1. monoclinic GaNbO$_4$ [C2/m], zinc-on-gallium substitution: r²SCAN, against HSE06's band edges depth ΔE of the deepest defect level from the closer of E$_c$ and E$_v$ 1.42 eV, acceptor CTL w.r.t. VBM 1.42 eV
2. rhombohedral ordered GeTe$_{0.25}$Se$_{0.75}$ [R3m], interstitial hydrogen: r²SCAN+rVV10, against HSE06's band edges depth ΔE of the deepest defect level from the closer of E$_c$ and E$_v$ 0.09 eV, donor transition level below the conduction band minimum 0.28 eV, acceptor CTL w.r.t. VBM 0.09 eV, defect formation energy of interstitial hydrogen in the +1 charge state for E$_F$ at the top of the valence band 1.48 eV